Computed values

Formula  Case  Method  Remark  Nearest-neighbour distance of F [Å]  Number of nearest neighbors of F
one fluorine atom introduced into the amorphous Ti42C17N41 structure  mean over cells, migration-limiting transition state of the easiest endless route  r2SCAN  a learned potential made the glass  2.00  3